Formula & Symmetry & System & Theory & Remark & Result \\
\hline
KCrSeTe & R3m, no. 160 & neutral Se-site vacancy (VSe), 28-atom simulation cell & PBEsol+DMFT & - & highest long-lived on-site d-electron moment in the paramagnetic (PM) phase 3.904 μB; largest instantaneous d-shell magnetic moment 4.033 μB \\
AlB2-type NbB$_2$ & P6/mmm, no. 191 & - & PBEsol+DMFT & - & highest long-lived on-site d-electron moment in the paramagnetic (PM) phase 0.090 μB; largest instantaneous d-shell magnetic moment 1.678 μB; m*/m$_{band}$ 1.063 \\
Pd$_2$BiO$_4$ & P$\bar{1}$, no. 2 & In on the Bi site (InBi), substituted fraction x = 1/4 & PBEsol+DMFT & - & highest long-lived on-site d-electron moment in the paramagnetic (PM) phase 0.725 μB; largest instantaneous d-shell magnetic moment 1.200 μB \\
Co$_3$PdNi$_4$ & Pmm2, no. 25 & - & PBEsol+DMFT & - & highest long-lived on-site d-electron moment in the paramagnetic (PM) phase 1.344 μB; largest instantaneous d-shell magnetic moment 1.781 μB \\
Zn2CrAl3O8 & R-3m & - & PBEsol+DMFT & - & highest long-lived on-site d-electron moment in the paramagnetic (PM) phase 2.948 μB; largest instantaneous d-shell magnetic moment 3.079 μB \\
filled skutterudite Fe4NdP12 & - & neutral iron vacancy defect (Vac_Fe), 34-atom cell & PBEsol+DMFT & - & highest long-lived on-site d-electron moment in the paramagnetic (PM) phase 0.052 μB; largest instantaneous d-shell magnetic moment 1.559 μB \\
L10 NiPt & P4/mmm & - & PBEsol+DMFT & - & highest long-lived on-site d-electron moment in the paramagnetic (PM) phase 0.306 μB; largest instantaneous d-shell magnetic moment 1.061 μB \\
YZnFeO$_6$ & P312, no. 149 & - & PBEsol+DMFT & - & highest long-lived on-site d-electron moment in the paramagnetic (PM) phase 2.517 μB; largest instantaneous d-shell magnetic moment 2.879 μB \\
Ni$_8$CuAu & C2/m, no. 12 & - & PBEsol+DMFT & - & highest long-lived on-site d-electron moment in the paramagnetic (PM) phase 0.354 μB; largest instantaneous d-shell magnetic moment 1.039 μB; m*/m$_{band}$ 2.403 \\
(101)-oriented Cr$_3$Mn$_4$ surface & I4/mmm, no. 139 & t$_{film}$ = 8.2 Å & PBEsol+DMFT & - & highest long-lived on-site d-electron moment in the paramagnetic (PM) phase 1.514 μB; largest instantaneous d-shell magnetic moment 2.533 μB; m*/m$_{band}$ 1.823 \\
Ba2LaRuO6 & R-3 & - & PBEsol+DMFT & not the ground state & highest long-lived on-site d-electron moment in the paramagnetic (PM) phase 2.403 μB; largest instantaneous d-shell magnetic moment 2.712 μB \\
CaLaTi$_2$O$_6$ & R32, no. 155 & - & PBEsol+DMFT & - & highest long-lived on-site d-electron moment in the paramagnetic (PM) phase 0.211 μB; largest instantaneous d-shell magnetic moment 1.266 μB \\
PbMn$_2$O$_6$ & P$\bar{3}$1m, no. 162 & - & PBEsol+DMFT & not the ground state & highest long-lived on-site d-electron moment in the paramagnetic (PM) phase 2.853 μB; largest instantaneous d-shell magnetic moment 3.075 μB \\
RuRh$_5$Ni$_2$ & I4/mmm, no. 139 & Ag on the Ru site (AgRu), substituted fraction x = 1/4 & PBEsol+DMFT & - & highest long-lived on-site d-electron moment in the paramagnetic (PM) phase 0.418 μB; largest instantaneous d-shell magnetic moment 1.656 μB \\
MnRh & Pm-3m & neutral Rh vacancy, 32-atom cell & PBEsol+DMFT & - & highest long-lived on-site d-electron moment in the paramagnetic (PM) phase 3.803 μB; largest instantaneous d-shell magnetic moment 3.930 μB \\
(100)-oriented Y$_2$Cr$_2$CSi$_2$ surface & C2/m, no. 12 & t$_{film}$ = 4.3 Å & PBEsol+DMFT & - & highest long-lived on-site d-electron moment in the paramagnetic (PM) phase 3.931 μB; largest instantaneous d-shell magnetic moment 4.080 μB \\
ordered Nb$_3$Se$_{0.25}$S$_{0.75}$ & Fm$\bar{3}$, no. 202 & - & PBEsol+DMFT & - & highest long-lived on-site d-electron moment in the paramagnetic (PM) phase 0.078 μB; largest instantaneous d-shell magnetic moment 1.717 μB; m*/m$_{band}$ 1.087 \\
FePt2Ni6 & C2/m & (001) surface, 14.4 Å film & PBEsol+DMFT & - & highest long-lived on-site d-electron moment in the paramagnetic (PM) phase 2.666 μB; largest instantaneous d-shell magnetic moment 2.852 μB \\
Fe$_2$CoPt$_2$Ni$_3$ & P4mm, no. 99 & - & PBEsol+DMFT & - & highest long-lived on-site d-electron moment in the paramagnetic (PM) phase 2.659 μB; largest instantaneous d-shell magnetic moment 2.851 μB \\
Ca$_6$FeN$_5$ & P6$_3$/mcm, no. 193 & neutral interstitial N (N$_\text{i}$), 24-atom simulation cell & PBEsol+DMFT & - & highest long-lived on-site d-electron moment in the paramagnetic (PM) phase 2.552 μB; largest instantaneous d-shell magnetic moment 2.821 μB \\
WVS3Te & P3m1, #156 & neutral vanadium-site vacancy (v_V) (6-fold site), 36-atom cell & PBEsol+DMFT & - & highest long-lived on-site d-electron moment in the paramagnetic (PM) phase 0.737 μB; largest instantaneous d-shell magnetic moment 1.955 μB \\
(110)-oriented Mn$_2$CoZn surface & P4mm, no. 99 & t$_{film}$ = 4.0 Å & PBEsol+DMFT & - & highest long-lived on-site d-electron moment in the paramagnetic (PM) phase 3.556 μB; largest instantaneous d-shell magnetic moment 3.699 μB \\
Mg$_3$Nb$_2$O$_8$ & C2/m, no. 12 & F on the O site (FO) (next to 1 Nb), substituted fraction x = 1/16 & PBEsol+DMFT & - & highest long-lived on-site d-electron moment in the paramagnetic (PM) phase 0.882 μB; largest instantaneous d-shell magnetic moment 1.502 μB \\
Ti$_8$C$_5$O$_3$ & R$\bar{3}$m, no. 166 & - & PBEsol+DMFT & - & highest long-lived on-site d-electron moment in the paramagnetic (PM) phase 0.075 μB; largest instantaneous d-shell magnetic moment 1.510 μB \\
Ca$_2$MnO$_4$ & Pbam, no. 55 & - & PBEsol+DMFT & - & highest long-lived on-site d-electron moment in the paramagnetic (PM) phase 3.017 μB; largest instantaneous d-shell magnetic moment 3.209 μB \\
V$_3$Ru$_2$Fe$_2$ & R$\bar{3}$m, no. 166 & - & PBEsol+DMFT & - & highest long-lived on-site d-electron moment in the paramagnetic (PM) phase 1.413 μB; largest instantaneous d-shell magnetic moment 2.198 μB; m*/m$_{band}$ 2.578 \\
(100)-oriented CoNi$_2$ surface & C2/c, no. 15 & t$_{film}$ = 8.0 Å & PBEsol+DMFT & - & highest long-lived on-site d-electron moment in the paramagnetic (PM) phase 1.470 μB; largest instantaneous d-shell magnetic moment 1.820 μB; m*/m$_{band}$ 3.264 \\
NbAu$_4$ & I4/m, no. 87 & - & PBEsol+DMFT & - & highest long-lived on-site d-electron moment in the paramagnetic (PM) phase 0.468 μB; largest instantaneous d-shell magnetic moment 1.843 μB; m*/m$_{band}$ 1.239 \\
(11$\bar{2}$0)-oriented VTlF$_2$ surface & R$\bar{3}$m, no. 166 & t$_{film}$ = 8.2 Å & PBEsol+DMFT & - & highest long-lived on-site d-electron moment in the paramagnetic (PM) phase 2.984 μB; largest instantaneous d-shell magnetic moment 3.016 μB \\
MnCo$_7$ & P4/mmm, no. 123 & neutral Co-site vacancy (VCo) (site 4 of 4), 32-atom simulation cell & PBEsol+DMFT & - & highest long-lived on-site d-electron moment in the paramagnetic (PM) phase 2.172 μB; largest instantaneous d-shell magnetic moment 2.844 μB \\
(10$\bar{1}$1)-oriented Pd$_2$AuSi$_4$ surface & R$\bar{3}$m, no. 166 & t$_{film}$ = 10.0 Å & PBEsol+DMFT & - & highest long-lived on-site d-electron moment in the paramagnetic (PM) phase 0.027 μB; largest instantaneous d-shell magnetic moment 0.791 μB; m*/m$_{band}$ 1.003 \\
Pt$_2$Ni$_3$ & R$\bar{3}$m, no. 166 & Co on the Pt site (CoPt), substituted fraction x = 1/14 & PBEsol+DMFT & - & highest long-lived on-site d-electron moment in the paramagnetic (PM) phase 1.182 μB; largest instantaneous d-shell magnetic moment 1.753 μB \\